| crystal | symmetry | system | functional | remark | D(E) averaged from about 0.2 eV below to about 0.2 eV above EF [states/eV per atom] |
|---|---|---|---|---|---|
| KPtF6 (potassium hexafluoroplatinate(V)) | R-3m, No. 166 | (11-20) face, d_slab = 3.8 Å | r²SCAN+D3(BJ)+SOC | doubtful: the average over energy may be far from the value at the Fermi level itself, and can even change the other way | 0.704 |
| Ti2Sn | - | thin film exposing the (10-10) face, with a thickness of about 8 Å | WC | - | 1.202 |
| Sc2Au3Ag | - | thin film exposing the (110) face, with a thickness of about 12 Å | r²SCAN | - | 0.525 |
| W2Pt4Ni3 | - | thin film exposing the (100) face, with a thickness of about 8 Å, orientation given in the ordered crystal's own axes | r²SCAN | - | 0.773 |